Q: What does r2SCAN give for an O atom (bonded to 1 In and 3 Zn; 3.07 Å from the defect) at an O vacancy holding one H (charge +1; as H on metal; the missing O was bonded to 1 In, 1 Ga and 2 Zn; nearest metals Zn at 2.1 Å, Ga at 2.1 Å, In at 2.1 Å, Zn at 2.3 Å and Zn at 3.3 Å) in InGaZnO4 (amorphous) (remark: not checked against measurements; a learned potential made the glass; without the cell's charged background, about 0.2 eV higher per unit of positive charge; with the core hole its sign may differ)?
A: The initial-state O 1s binding-energy shift (relative to its element's mean in the defect-free film) is -0.06 eV and the initial-state O 1s binding-energy shift (relative to the same atom without the defect) is 0.03 eV.

Task: estimate the transition-state theory on rev-vdW-DF2//r2SCAN+rVV10 result for the reaction [C4H7O]* + Ru(EtCp)2 → EtCp* + [C4H7O]Ru(EtCp)* (Ru(EtCp)2 = bis(ethylcyclopentadienyl)ruthenium) at a full inhibitor layer of butanal (bound by butanal → C4H7O* + ½ H2; 5.6 per nm²), less one molecule per cell, on bare (100) face of TiN (1.78 nm² periodic slab, gas held at 10 Pa) (remark: not checked against measurements; from a constrained structure, not a true saddle; with estimated vibrations).
Answer: log10 of the rate constant of the reaction from the adsorbed state in s⁻¹ (250 °C) -29.2

Q: What does HSE06-D3//r2SCAN+rVV10 give for Si(nPr)Cl3 adsorbed on amorphous SiO2 with 4.1 Si-CH3 per nm² (intact molecule, surface coverage 0.69 nm^-2) (remark: not checked against measurements; one small patch, and a learned potential made the glass)?
A: The adsorption energy (negative if bound) is -0.74 eV.

Task: estimate the B2GP-PLYP-D3(BJ)//ωB97X-D3(BJ) result for the gas-phase dissociative ionization e⁻ + PhCF3 → C7H4F3 (SMILES FC(F)(F)c1[c]cccc1) + H⁺ + 2 e⁻ (parent molecule: trifluoromethylbenzene) (remark: this method's mean absolute error is over its lab check's limit).
Answer: thermochemical threshold energy at 0 K 18.42 eV

Task: estimate the r2SCAN result for the Cu_Al-H_i pair in Al (Fm-3m, no. 225) (108-site cell, d_pair = 3.27 Å, 2 host neighbors in common, CN(H–Al) = 4) (remark: not checked against measurements).
Answer: binding energy (positive if they attract) 0.016 eV

Task: estimate the PBEsol result for Ge on Ni's site in NiSi (Pnma) (remark: not checked against measurements).
Answer: formation energy relative to that of Ge's most stable site (extreme Ni-rich limit, where a native defect costs no energy) 4.28 eV, formation energy relative to that of Ge's most stable site (extreme Si-rich limit, where a native defect costs no energy) 0.15 eV and formation energy relative to that of Ge's most stable site (chemical potentials midway between their two extremes) 2.21 eV

Task: estimate the r2SCAN-D4//PBE0-D3(BJ) result for the gas-phase reaction V(SH)4 → V(SH)3 + SH (remark: not checked against measurements).
Answer: bond dissociation enthalpy at 298 K 282.7 kJ/mol

Q: What does r2SCAN give for a nearest-neighbor Si(Al)–O(i) pair in sapphire (Al2O3) (lowest-energy configuration for each charge state) (remark: not checked against measurements)?
A: The lowest principal value of the elastic dipole (positive if it expands the crystal) (charge -1, Fermi level at the valence band top) is 0.4 eV, the middle principal value of the elastic dipole (positive if it expands the crystal) (charge -1, Fermi level at the valence band top) is 16.5 eV and the highest principal value of the elastic dipole (positive if it expands the crystal) (charge -1, Fermi level at the valence band top) is 20.9 eV.